Calculated properties

| Compound | Space group | Case | Theory | Substitution energy E_sub [eV] |
|---|---|---|---|---|
| barium zirconium oxide | Imma, orthorhombic | K_Ba, 1 in every 8 substituted | PBEsol | 4.33 |
| B2GaMg2Rh5 | P4/mbm, tetragonal | Pb_Ga, 1 in every 4 substituted | HSE06 | 2.12 |